DFT results

## WVO4 [No. 65]
DFT (r2SCAN) results
magnetic moment: 0.4 μB/atom